First-principles data

At the hybrid DFT (HSE06) level, the Ca$_{\mathrm{Al}}$–V$_{\mathrm{Al}}$ complex in alpha-aluminium oxide (R$\bar{3}$c) (remark: Ca_Al–v_Al(-1) can rearrange into a lower defect; Ca_Al–v_Al can rearrange into a lower defect; v_Al can rearrange into a lower defect) shows a pairing energy for Ca$_{\mathrm{Al}}^{-1}$ + V$_{\mathrm{Al}}^{0}$ → (Ca$_{\mathrm{Al}}$-V$_{\mathrm{Al}}$)$^{-1}$ (> 0 is attractive) of 1.00 eV.
At the DFT (r2SCAN) level, the N$_{\mathrm{O}}$–Sr$_{\mathrm{Hf}}$ complex in monoclinic hafnium dioxide (remark: the host may rearrange around N_O(+3); the host may rearrange around Sr_Hf(0)) shows a pairing energy for N$_{\mathrm{O}}^{+3}$ + Sr$_{\mathrm{Hf}}^{0}$ → (N$_{\mathrm{O}}$-Sr$_{\mathrm{Hf}}$)$^{+3}$ (> 0 is attractive) of 2.97 eV.
According to DFT (r2SCAN), the Ga$_{\mathrm{Zr}}$–Sr$_{\mathrm{Zr}}$ complex in m-zirconium oxide (remark: the host may rearrange around Ga_Zr–Sr_Zr(0); the host may rearrange around Sr_Zr(0)) has a pairing energy for Ga$_{\mathrm{Zr}}^{0}$ + Sr$_{\mathrm{Zr}}^{0}$ → (Ga$_{\mathrm{Zr}}$-Sr$_{\mathrm{Zr}}$)$^{0}$ (> 0 is attractive) of 1.36 eV.
According to hybrid DFT (HSE06), the N$_{\mathrm{O}}$–V$_{\mathrm{O}}$ complex in cubic yttrium(III) oxide (Ia$\bar{3}$) has a pairing energy for E$_{F}$ at midgap (> 0 is attractive) of 0.93 eV, a pairing energy for E$_{F}$ at the CBM (> 0 is attractive) of -0.13 eV and a pairing energy for neutral pair from neutral constituents (> 0 is attractive) of 2.20 eV.
According to hybrid DFT (HSE06), the Cl$_{\mathrm{S}}$–O$_{\mathrm{S}}$ complex in 2H-molybdenum(IV) sulfide (P6$_{3}$/mmc) has a pairing energy for E$_{F}$ at the VBM (> 0 is attractive) of 0.09 eV, a pairing energy for E$_{F}$ at midgap (> 0 is attractive) of 0.09 eV, a pairing energy for E$_{F}$ at the CBM (> 0 is attractive) of 0.17 eV and a pairing energy for neutral pair from neutral constituents (> 0 is attractive) of 0.17 eV.
According to DFT (r2SCAN), the P$_{\mathrm{Te}}$–V$_{\mathrm{Te}}$ complex in zinc-blende cadmium(II) telluride has a pairing energy for P$_{\mathrm{Te}}^{-1}$ + V$_{\mathrm{Te}}^{+2}$ → (P$_{\mathrm{Te}}$-V$_{\mathrm{Te}}$)$^{+1}$ (> 0 is attractive) of 0.61 eV.
According to PBE0, the C$_{\mathrm{O}}$–F$_{\mathrm{O}}$ complex in low quartz (silicon dioxide) (remark: the host may rearrange around C_O–F_O(+3); C_O–F_O(+3) may not be converged) has a pairing energy for C$_{\mathrm{O}}^{+2}$ + F$_{\mathrm{O}}^{+1}$ → (C$_{\mathrm{O}}$-F$_{\mathrm{O}}$)$^{+3}$ (> 0 is attractive) of -1.23 eV.
At the hybrid DFT (HSE06) level, the F$_{\mathrm{O}}$–V$_{\mathrm{O}}$ complex in tetragonal zirconium orthosilicate (I4$_{1}$/amd) shows a pairing energy for F$_{\mathrm{O}}^{+1}$ + V$_{\mathrm{O}}^{+2}$ → (F$_{\mathrm{O}}$-V$_{\mathrm{O}}$)$^{+3}$ (> 0 is attractive) of 0.32 eV and a pairing energy for F$_{\mathrm{O}}^{+1}$ + V$_{\mathrm{O}}^{0}$ → (F$_{\mathrm{O}}$-V$_{\mathrm{O}}$)$^{+1}$ (> 0 is attractive) of 0.43 eV.
According to DFT (r2SCAN), the H$_{\mathrm{i}}$–H$_{\mathrm{i}}$ complex in rutile titania (P4$_{2}$/mnm) (remark: sensitive to the host's soft mode) has a pairing energy for H$_{\mathrm{i}}^{+1}$ + H$_{\mathrm{i}}^{+1}$ → (H$_{\mathrm{i}}$-H$_{\mathrm{i}}$)$^{+2}$ (> 0 is attractive) of 0.02 eV.
According to PBE0, B on Be's site next to F on O's site in wurtzite BeO (P63mc) (remark: B_Be–F_O(-4) can rearrange into a lower defect; B_Be–F_O(-4) may not be converged; B_Be–F_O can rearrange into a lower defect) has a pairing energy for B$_{\mathrm{Be}}^{-3}$ + F$_{\mathrm{O}}^{-1}$ → (B$_{\mathrm{Be}}$-F$_{\mathrm{O}}$)$^{-4}$ (> 0 is attractive) of 2.10 eV.
According to hybrid DFT (HSE06), the Sn$_{\mathrm{Si}}$–Cl$_{\mathrm{i}}$ complex in diamond cubic elemental silicon (remark: Sn_Si–Cl_i(+1) is lower with its parts further apart) has a pairing energy for E$_{F}$ at the VBM (> 0 is attractive) of -0.12 eV and a pairing energy for E$_{F}$ at midgap (> 0 is attractive) of -0.12 eV.
According to hybrid DFT (HSE06), the Zr$_{\mathrm{Ga}}$–H$_{\mathrm{i}}$ complex in β-gallia has a pairing energy for Zr$_{\mathrm{Ga}}^{+1}$ + H$_{\mathrm{i}}^{+1}$ → (Zr$_{\mathrm{Ga}}$-H$_{\mathrm{i}}$)$^{+2}$ (> 0 is attractive) of -0.42 eV and a pairing energy for Zr$_{\mathrm{Ga}}^{+1}$ + H$_{\mathrm{i}}^{+1}$ + 2 e⁻ → (Zr$_{\mathrm{Ga}}$-H$_{\mathrm{i}}$)$^{0}$ (> 0 is attractive) of 0.34 eV.